According to PBEsol on rescaled RPBE geometries, O trapped at a vacancy in Co [P63/mmc] (ferromagnetic, O next to 5 Co) (remark: not checked against measurements) has an interstitial O–vacancy binding energy without zero-point correction (positive = attractive) of 1.19 eV and an Eb(O–vacancy) for interstitial O (positive = attractive, incl. RPBE ZPE) of 1.20 eV.
At the PBEsol on rescaled r2SCAN geometries level, O trapped at a vacancy of Si in RhSi [Pnma] (O next to 2 Si and 1 Rh) (remark: not checked against measurements) shows an interstitial O–vacancy binding energy without zero-point correction (positive = attractive) of 1.70 eV and an energy released when the vacancy captures an interstitial O atom (positive if exothermic, with r²SCAN zero-point correction) of 1.72 eV.